The reaction [C4H7O]* + MoOCl4 → Cl* + [C4H7O]MoOCl3* at a full inhibitor layer of butanal (bound by butanal → C4H7O* + ½ H2; 4.0 per nm²) on bare W(110) surface (surface cell area 1.48 nm²) was studied in r2SCAN+rVV10, where its QTAIM charge of the reacting W atom at the transition state equals 0.04 e, its QTAIM charge of the reacting O atom at the transition state equals -1.15 e, its QTAIM charge of the reacting Mo atom at the transition state equals 2.14 e and its QTAIM charge of the reacting Cl atom at the transition state equals -0.59 e.